Simulation summary

compound & case & functional & remark & depth of the projectile at t = 1 fs [Å] & depth of the projectile at t = 6 fs [Å] & depth of the projectile at t = 11 fs [Å] & depth of the projectile at t = 16.6 fs [Å] & depth of the projectile at t = 19.4 fs [Å] & depth of the projectile at t = 32.2 fs [Å] \\
\hline
Si(100)-(2×1), with one F on each dimer atom & one impact of a neutral 35 eV Ar atom, incident along the normal, aimed at a point 0.1 Å from the highest atom, which is F, on a line that passes 0.11 Å from F 1.5 Å above the top and 0.60 Å from Si at the top, slab at 0 K, depths below the host's highest atom, negative above it & r²SCAN molecular dynamics & one trajectory, not a mean & -4.74 & -4.09 & -3.44 & -2.80 & -2.56 & -2.17 \\